Calculated properties

formula; space group; system; theory; remark; photon energy at which the absorption coefficient reaches 1 μm⁻¹ [eV]
calcium orthotellurate; P2_1/c; gap: HSE06, wavelength: 589, thickness: 500; r²SCAN with independent particles and HSE06's gap, where absorption reaches 1 per μm; by direct transitions alone, 0.51 eV above the indirect gap; 5.96
K2SnP2; Ibam; gap: HSE06, wavelength: 589, thickness: 500; r²SCAN+rVV10 with independent particles and HSE06's gap, where absorption reaches 1 per μm; by direct transitions alone, 0.33 eV above the indirect gap; 2.49
zirconium pyrophosphate; Pnnm; gap: HSE06, wavelength: 589, thickness: 500; r²SCAN with independent particles and HSE06's gap, where absorption reaches 1 per μm; 0.45 eV above the gap; 6.56
CuGa3P2Se2; P-4m2; gap: HSE06, wavelength: 589, thickness: 500; r²SCAN with independent particles and HSE06's gap, where absorption reaches 1 per μm; -; 1.65
Ba3Ga2O6; I4/mmm; gap: HSE06, wavelength: 589, thickness: 500; r²SCAN with independent particles and HSE06's gap, where absorption reaches 1 per μm; by direct transitions alone, 0.53 eV above the indirect gap; 2.98
BaAg2SnS4; I222; gap: HSE06, wavelength: 589, thickness: 500; r²SCAN with independent particles and HSE06's gap, where absorption reaches 1 per μm; by direct transitions alone, 1.40 eV above the indirect gap; 2.80
ZrCuSiAs-type LaZnAsO; P4/nmm; gap: HSE06, wavelength: 589, thickness: 500; r²SCAN with independent particles and HSE06's gap, where absorption reaches 1 per μm; 1.21 eV above the gap; 2.53
Ba5Nb4O15; P-3m1; gap: HSE06, wavelength: 589, thickness: 500; r²SCAN with independent particles and HSE06's gap, where absorption reaches 1 per μm; 0.41 eV above the gap; 4.56
ZnIn2SnO6; Ibca; gap: HSE06, wavelength: 589, thickness: 500; r²SCAN with independent particles and HSE06's gap, where absorption reaches 1 per μm; 1.00 eV above the gap; 3.65
magnesium oxide; -; gap: G0W0, wavelength: 589, thickness: 500; r²SCAN with independent particles and G0W0's gap, where absorption reaches 1 per μm; -; 8.14